{"compound": "low-density a-InGaZnO4 (ρ = 5.24 g/cm³)", "system": "O atom (bonded to 1 In, 1 Ga and 1 Zn; 3.15 Å from the defect) at interstitial H (charge -1; as H on metal; nearest metals Ga at 1.6 Å, Zn at 1.8 Å, Ga at 3.0 Å, Zn at 3.2 Å and Ga at 3.3 Å)", "method": "DFT (r2SCAN)", "remark": "not checked against measurements; a learned potential made the glass; usually not the lowest form at this charge; without the cell's charged background, about 0.2 eV higher per unit of positive charge; with the core hole its sign may differ", "initial-state O 1s binding-energy shift (relative to its element's mean in the defect-free film) [eV]": -0.50, "initial-state O 1s binding-energy shift (relative to the same atom without the defect) [eV]": 0.01}